DFT results

r2SCAN predicts that Ca2Au6Sb (P-3m1) has an electronic density of states near the Fermi level (within about 0.2 eV) of 0.288 states/eV per atom.

PBEsol predicts that a (010)-oriented slab of MnIr2Te6 (slab thickness of about 8 Å, surface indexed in the ordered cell) has an electronic density of states near the Fermi level (within about 0.2 eV) of 0.566 states/eV per atom, a spin polarization near the Fermi level of -0.25 % and a largest on-site spin moment of 3.235 μ_B.

PBEsol gives the (11-20) face of SnPt2U (P63/mmc) (film thickness 6.2 Å) an electronic density of states near the Fermi level (within about 0.2 eV) of 1.868 states/eV per atom, a spin polarization near the Fermi level of 39.38 % and a largest on-site spin moment of 1.953 μ_B.

HISS predicts that Ni4Pt2Co (C2/m) has an electronic density of states near the Fermi level (within about 0.2 eV) of 0.293 states/eV per atom, a spin polarization near the Fermi level of -26.82 % and a largest on-site spin moment of 2.376 μ_B.

PBEsol gives the (100) face of AgFrF5 (C2/m) (film thickness 13.3 Å) an electronic density of states near the Fermi level (within about 0.2 eV) of 0.080 states/eV per atom.

PBEsol+D3(BJ) gives the (10-10) face of InAg3 (P63/mmc) (film thickness 10.2 Å) (remark: doubtful) an electronic density of states near the Fermi level (within about 0.2 eV) of 0.320 states/eV per atom.

r2SCAN gives GaNi2La (R-3m) an electronic density of states near the Fermi level (within about 0.2 eV) of 0.688 states/eV per atom and a Fermi-surface average of v_F of 4.076 10⁵ m/s.

PBEsol predicts that the (10-10) face of Fe2Ge (P-62m) (film thickness 5.7 Å) has an electronic density of states near the Fermi level (within about 0.2 eV) of 0.930 states/eV per atom, a spin polarization near the Fermi level of -54.74 % and a largest on-site spin moment of 2.501 μ_B.

HSE06 predicts that ZnNiY2 (Fm-3m) has an electronic density of states near the Fermi level (within about 0.2 eV) of 0.479 states/eV per atom and a Fermi-surface average of v_F of 5.360 10⁵ m/s.

MGGAC predicts that the (0001) face of W5Nb2 (R-3m) (film thickness 6.4 Å) has an electronic density of states near the Fermi level (within about 0.2 eV) of 0.935 states/eV per atom.

r2SCAN gives the (11-20) face of Ta2CN (P-6m2) (film thickness 6.0 Å) an electronic density of states near the Fermi level (within about 0.2 eV) of 0.539 states/eV per atom.

vdW-DF3-opt1 predicts that the (10-10) surface of La3In2Ge (P-3m1) (14.0 Å film) has an electronic density of states near the Fermi level (within about 0.2 eV) of 0.941 states/eV per atom.

r2SCAN gives Co2NiCu2 (R-3m) an electronic density of states near the Fermi level (within about 0.2 eV) of 0.751 states/eV per atom, a spin polarization near the Fermi level of -62.63 % and a largest on-site spin moment of 1.922 μ_B.

r2SCAN+SOC predicts that the (101) face of W2La3N6 (I4/mmm) (film thickness 11.7 Å) has an electronic density of states near the Fermi level (within about 0.2 eV) of 0.249 states/eV per atom.

HSE06 gives the (100) face of PtIr3 (I4/mmm) (film thickness 7.7 Å) an electronic density of states near the Fermi level (within about 0.2 eV) of 1.093 states/eV per atom.

HSE06 predicts that the (11-20) face of Cu2NiLa (R3m) (film thickness 6.2 Å) has an electronic density of states near the Fermi level (within about 0.2 eV) of 0.368 states/eV per atom.

r2SCAN+SOC gives the (010) face of Ga2RhMg3 (Immm) (film thickness 8.8 Å) an electronic density of states near the Fermi level (within about 0.2 eV) of 0.427 states/eV per atom.

AM05 gives the (11-20) surface of Ti2In2N (R-3m) (10.9 Å film) an electronic density of states near the Fermi level (within about 0.2 eV) of 0.601 states/eV per atom.

vdW-DF-cx predicts that the (001) face of VBa2O4 (I4/mmm) (film thickness 13.3 Å) has an electronic density of states near the Fermi level (within about 0.2 eV) of 0.619 states/eV per atom, a spin polarization near the Fermi level of 78.52 % and a largest on-site spin moment of 0.640 μ_B.

HSEsol gives a (11-20) film of Sc2SnN (about 10 Å thick (on the ordered crystal's own axes)) an electronic density of states near the Fermi level (within about 0.2 eV) of 0.355 states/eV per atom.

LDA predicts that the (010) face of Ni3CoFe2 (Cmmm) (film thickness 20.9 Å) has an electronic density of states near the Fermi level (within about 0.2 eV) of 0.872 states/eV per atom, a spin polarization near the Fermi level of -61.16 % and a largest on-site spin moment of 2.902 μ_B.

HSE03 gives the (11-20) surface of RbPdF6 (R-3m) (3.9 Å film) (remark: doubtful: the cells may be in different spin or electronic states, so their differences needn't come from the stated change) an electronic density of states near the Fermi level (within about 0.2 eV) of 0.563 states/eV per atom.

HSE06 gives the (110) face of PdTaTiHf (P4mm) (film thickness 11.4 Å) an electronic density of states near the Fermi level (within about 0.2 eV) of 0.749 states/eV per atom.

LDA predicts that L12 ytterbium trialuminide has an electronic density of states near the Fermi level (within about 0.2 eV) of 0.280 states/eV per atom and a Fermi-surface average of v_F of 9.700 10⁵ m/s.

BEEF-vdW predicts that the (11-20) face of Co2TiP2 (P-3m1) (film thickness 7.2 Å) has an electronic density of states near the Fermi level (within about 0.2 eV) of 1.077 states/eV per atom.

r2SCAN+SOC gives the (101) face of In5Y4Ba (P4/mmm) (film thickness 11.1 Å) (remark: doubtful) an electronic density of states near the Fermi level (within about 0.2 eV) of 0.761 states/eV per atom.

r2SCAN gives the (010) face of ZnRu6V5 (Cmmm) (film thickness 6.3 Å) an electronic density of states near the Fermi level (within about 0.2 eV) of 1.108 states/eV per atom.

r2SCAN predicts that the (001) face of CuNi (C2/m) (film thickness 8.5 Å) has an electronic density of states near the Fermi level (within about 0.2 eV) of 0.928 states/eV per atom and a largest on-site spin moment of 0.607 μ_B.

HSEsol gives ZrTa2Nb3 (P4/mmm) an electronic density of states near the Fermi level (within about 0.2 eV) of 1.245 states/eV per atom.

r2SCAN+SOC gives ZnScLa2 (P4mm) an electronic density of states near the Fermi level (within about 0.2 eV) of 1.174 states/eV per atom and a Fermi-surface average of v_F of 2.918 10⁵ m/s.

r2SCAN gives the (110) surface of Pt2Ni8Ga (C2/m) (10.4 Å film) an electronic density of states near the Fermi level (within about 0.2 eV) of 0.980 states/eV per atom, a spin polarization near the Fermi level of -58.48 % and a largest on-site spin moment of 0.861 μ_B.

r2SCAN+rVV10 predicts that the (10-10) face of ZnPd2Y3 (P-3m1) (film thickness 4.3 Å) has an electronic density of states near the Fermi level (within about 0.2 eV) of 0.806 states/eV per atom.